r²SCAN+rVV10 predicts that tetrakis(dimethylamido)hafnium adsorbed on a full inhibitor layer of imidazole (bound by imidazole + OH* → C3H3N2* + H2O; 3.3 per nm²) on a-HfO2 (6.7 OH/nm²) (simulation cell cross-section 1.19 nm²) (remark: one patch of a glass that a learned potential made) has a shortest distance from the molecule's Hf to an inhibitor's N of 2.50 Å, a height of the precursor's Hf above the undisturbed layer's top heavy atom of -0.3 Å and a net Bader charge of the adsorbed molecule of -0.01 e.
transition-state theory on rev-vdW-DF2//r²SCAN+rVV10 gives the reaction O-H* + HfCl4 → O-HfCl3* + HCl at a full inhibitor layer of phenol (bound by phenol + OH* → C6H5O* + H2O; 4.1 per nm²), less one molecule per cell, on a-SiO2 (4.1 OH/nm²) (1.45 nm² periodic slab, gas held at 10 Pa) (remark: not checked against measurements; one patch of a glass that a learned potential made; the slab has a lower form; with estimated vibrations) a Arrhenius activation energy of the reaction from the adsorbed state (250 °C) of 1.28 eV, a log10 of the rate constant of the reaction from the adsorbed state in s⁻¹ (250 °C) of -1.0, a log10 of the reverse rate constant in s⁻¹ (250 °C) of 7.9 and a log10 of the reaction probability per collision (250 °C) of -13.5.